Calculated properties

formula, space group, system, theory, remark, result
Sr-Hf-Ir-Al compound SrHfIr2Al, No. 119, "zirconium substitutional on hafnium (ZrHf), 1 in 5", r²SCAN+SOC, -, mean density of states in a window of roughly ±0.4 eV centred on E_F 0.501 states/eV per atom
famatinite Cu3SbS4, No. 121, "lead substitutional on copper (PbCu) (site 2 of 2), 1 in 12", BEEF-vdW, -, mean density of states in a window of roughly ±0.4 eV centred on E_F 0.364 states/eV per atom
Rh-Pt compound RhPt4, No. 166, "(10-11) surface, 9.5 Å film", DFT-HSE06, doubtful: it includes the strain energy of another functional's geometry, surface energy per unit area 2.04 J/m²
Nb-Ta-Mo compound NbTaMo7, No. 42, -, DFT-PBEsol, -, longitudinal sound velocity v_l (polycrystalline) 6.134 km s⁻¹; transverse acoustic velocity v_T in polycrystalline form 3.244 km s⁻¹; Debye temperature (elastic) 430.6 K
cadmium diiodide, -, "neutral vacant iodine site (VI) in a sheet, 36-atom cell, I-rich", SCAN+rVV10, doubtful: it includes the strain energy of another functional's geometry, ΔE_f 3.05 eV
Hf-Al compound Hf8Al, No. 139, -, PET-OMat-S (machine-learned potential), -, elastic stiffness coefficient c44 68.34 GPa; VRH Poisson's ratio 0.289; longitudinal sound velocity v_l (polycrystalline) 3.624 km s⁻¹; transverse acoustic velocity v_T in polycrystalline form 1.975 km s⁻¹; Debye temperature (elastic) 235.4 K
Nb-Rh-Co compound NbRhCo4, No. 216, "neutral antisite niobium on the cobalt sublattice (NbCo), 24-atom cell", DFT-HSE06, -, mean density of states in a window of roughly ±0.4 eV centred on E_F 0.386 states/eV per atom; spin polarization around the Fermi energy -36.87 %; net spin magnetic moment per cell 25.6 Bohr magnetons; maximum site-projected spin moment 2.194 Bohr magnetons
LiZrMn2Se6, P-3m1, "neutral Se-on-Mn antisite, 30-atom cell", PBEsol+DMFT, -, maximum PM-phase persistent d-shell moment 3.834 Bohr magnetons; largest instantaneous d-shell magnetic moment 3.970 Bohr magnetons
Cs2K2CdP2 (cesium potassium cadmium phosphide), No. 166, -, DFT-HSE06, -, Hill-averaged shear modulus G_H 6.40 GPa; VRH-averaged elastic modulus E 16.80 GPa; elastic stiffness coefficient c11 24.90 GPa; elastic stiffness coefficient c12 8.66 GPa; elastic stiffness coefficient c13 9.02 GPa; elastic stiffness coefficient c33 32.19 GPa
delafossite CuScO2, No. 166, "arsenic substitutional on copper (AsCu), 1 in 7", PBEsol+SOC, "doubtful: differences from other cells or methods may come from unequal k-meshes, smearings or other settings", maximum site-projected spin moment 0.478 Bohr magnetons
ordered Mg0.8Zn0.2Cu, No. 123, "(110) surface, 4.4 Å film", vdW-DF2, doubtful: it includes the strain energy of another functional's geometry, surface energy per unit area 0.87 J/m²
Y-Nb-Ru compound YNb2Ru3, No. 123, "(110) surface, 6.7 Å film", r²SCAN+SOC, doubtful: it includes the strain energy of another functional's geometry, surface energy per unit area 2.01 J/m²
Pt-Ag compound Pt6Ag5, No. 12, "(100) surface, 7.4 Å film", DFT-PBEsol, -, mean density of states in a window of roughly ±0.2 eV centred on E_F 0.963 states/eV per atom
3R-calcium digermanide, -, "(11-20) surface, 3.9 Å film", DFT-r2SCAN, -, surface energy per unit area 0.84 J/m²
Na3HoCl6 (sodium holmium chloride), No. 14, "(010) surface, 7.2 Å film", DFT-PBEsol, -, maximum site-projected spin moment 3.839 Bohr magnetons
Ba4In2O (barium indium oxide), No. 141, "(001) surface, 15.2 Å film", DFT-HSE06, -, calculated energy gap 0.00 eV
ScInMnSe3 (scandium indium manganese selenide), No. 63, "thallium substitutional on indium (TlIn), 1 in 6", PBEsol+DMFT, not the ground state, maximum PM-phase persistent d-shell moment 4.145 Bohr magnetons; largest instantaneous d-shell magnetic moment 4.222 Bohr magnetons
IrRh4Al5, P4/mmm, "neutral H interstitial, 40-atom cell", HSE12s, -, mean density of states in a window of roughly ±0.4 eV centred on E_F 0.254 states/eV per atom
YWN2 (yttrium tungsten nitride), No. 62, "(001) surface, 10.4 Å film", DFT-PBEsol, -, electron work function 4.37 eV
Ca-Pt-Zn compound CaPtZn3, No. 63, "(110) surface, 10.3 Å film", DFT-r2SCAN, -, electron work function 4.00 eV
HfZrS3Se, C2/m, "sheet, 2 layers", rVV10, -, E_vac − E_CBM 5.36 eV
AuAg5Zn6, Cmmm, -, DFT-PBEsol, -, cell volume per atom 15.2 A^3/atom
Rh-Pt compound Rh5Pt2, No. 139, "(100) surface, 5.4 Å film", DFT-r2SCAN, "doubtful: the cells may differ in a second way, such as a distortion that only some of them made, so their differences needn't come from the stated change", mean density of states in a window of roughly ±0.2 eV centred on E_F 1.847 states/eV per atom
K2AgVS4 (potassium silver vanadium sulfide), No. 70, "(010) surface, 6.4 Å film", DFT-PBEsol, -, E_vac − E_CBM 3.44 eV